DFT results

Crystal & Symmetry & Case & Method & Result & experiment \\
\hline
hcp Ag & - & relaxed from hcp & PET-MAD-S 1.6 (machine-learned potential) & energy difference ΔE with respect to the P63/mmc phase 4.80 meV per atom & - \\
monoclinic GaPN$_{2}$O & Cm, #8 & +3% (001) biaxial strain & GGA-PBEsol & a-axis lattice constant 5.503 Å; b 9.057 Å; c 4.994 Å; crystallographic density D$_{x}$ 3.863 g/cm^3; average nearest-neighbor distance 1.665 Å; minimum first-shell coordination distance d$_{min}$ of P 1.570 Å & - \\
tetragonal NbRuPb$_{2}$O$_{6}$ & P4/mmm, #123 & - & SevenNet-l3i5 (machine-learned potential) & formation energy -1.49 eV per atom & - \\
monoclinic NbTaLi$_{2}$O$_{6}$ & C2, #5 & -2.25% biaxial (001) strain at constant perpendicular cell length & LDA & average nearest-neighbor distance 1.949 Å; minimum first-shell coordination distance d$_{min}$ of Nb 1.930 Å; d$_{max}$ from Nb to its first coordination shell 1.993 Å & - \\
Cr3GeO8 & Pmmm & - & MS2 & magnetization M 0.50 μ_B/atom & - \\
rhombohedral Nb$_{2}$Ta$_{2}$HfN$_{5}$ & R3m, #160 & - & PET-OMat-S (machine-learned potential) & VRH shear modulus G 77.97 GPa; E$_{VRH}$ 214.1 GPa; elastic stiffness c11 386.0 GPa; elastic stiffness c12 203.1 GPa; elastic stiffness c13 257.1 GPa; elastic stiffness c33 320.4 GPa & - \\
monoclinic YGaIn$_{2}$N$_{4}$ & Pm, #6 & under uniaxial strain of -1% in the [001] direction & LDA & harmonic mean of the directional hole effective masses 2.027 m0 & - \\
rhombohedral IrCoGe$_{2}$Si$_{2}$ & R-3m, #166 & - & GGA-PBEsol & density of states N(E) averaged over approximately E$_{F}$ ± 0.2 eV 0.378 states/eV per atom & - \\
trigonal Ga$_{8}$NAs$_{4}$Sb$_{3}$ & P3m1, #156 & - & GGA-PBEsol & theoretical VBM–CBM gap 0.00 eV & - \\
triclinic SnO$_{2}$ & P1, #1 & - & GGA-PBEsol & crystallographic density D$_{x}$ 3.100 g/cm^3; average nearest-neighbor distance 1.948 Å; a-axis lattice constant 5.747 Å; b 8.262 Å; c 8.281 Å; ⟨d$_{NN}$⟩ (Sn site, 4-fold coordination) 1.953 Å & SnO2 (tetragonal, P42/mnm): density = 7 g/cm³ \\
ordered Hf$_{0.5}$Zr$_{0.5}$S$_{2}$ & - & two-dimensional crystal, uniaxially strained in-plane by +1%, normal to a shortest lattice vector & PBE0@PBE & theoretical VBM–CBM gap 2.87 eV & - \\
hexagonal PtLaSb & P-6m2, #187 & - & GGA-PBEsol & elastic stiffness c13 54.91 GPa; elastic stiffness c33 103.3 GPa; elastic stiffness c44 38.28 GPa; Poisson's ratio from the Hill-averaged bulk and shear moduli 0.351; longitudinal acoustic velocity (polycrystalline average) 3.697 km s⁻¹; speed of sound (shear waves, polycrystal) 1.773 km s⁻¹ & - \\
RuNi & R-3m & +1.5% biaxial strain in the (0001) plane & GGA-PBE & strain along the (0001) plane normal -0.875 % & - \\
trigonal Zn$_{6}$SSe$_{4}$Te & P3m1, #156 & - & PET-OMat-S (machine-learned potential) & formation energy -0.66 eV per atom & - \\
tetragonal Ni$_{7}$FeMn$_{6}$ & P4/mmm, #123 & - & GGA-PBE & a-axis lattice constant 2.930 Å; c 20.09 Å; crystallographic density D$_{x}$ 7.664 g/cm^3; average nearest-neighbor distance 2.516 Å; minimum first-shell coordination distance d$_{min}$ of Fe 2.476 Å; d$_{max}$ from Fe to its first coordination shell 2.476 Å & - \\
NaAlH4 & I41/a & -4.5% biaxial strain in the (001) plane & WC & theoretical smallest direct gap 4.544 eV & - \\